{"formula": "NbW", "sg": "P4/mmm", "xc": "DFT-LDA", "remark": "doubtful: it includes the strain energy of another functional's geometry", "energy difference ΔE with respect to the Fd-3m ordered configuration [meV/atom]": 18.26}
{"formula": "tetragonal ordered Ta0.5Nb0.5", "sg": "P4/mmm, No. 123", "xc": "hybrid DFT (HSE06)", "remark": "doubtful: it includes the strain energy of another functional's geometry", "energy difference ΔE with respect to the Fd-3m ordered configuration [meV/atom]": -1.280}
{"formula": "tetragonal Ti-W compound TiW", "sg": "P4/mmm, No. 123", "xc": "DFT-LDA", "remark": "doubtful: it includes the strain energy of another functional's geometry", "energy difference ΔE with respect to the Fd-3m ordered configuration [meV/atom]": 113.5}